| Formula | Symmetry | Case | Theory | Result |
|---|---|---|---|---|
| GaVTe$_4$ | P2/m, no. 10 | neutral vacancy on the Ga sublattice (v$_{Ga}$), 24-atom cell | HSEsol | total magnetic moment per cell 0.002 μ_B; largest local magnetic moment (spin contribution) 1.771 μ_B |
| LaMnSi | P4/nmm | neutral Si vacancy, 24-atom cell | DFT-PBEsol | DOS near E$_F$ (about ±0.4 eV) 0.976 states/eV per atom; spin polarization near the Fermi level -40.42 %; total magnetic moment per cell 15.14 μ_B; largest local magnetic moment (spin contribution) 2.156 μ_B |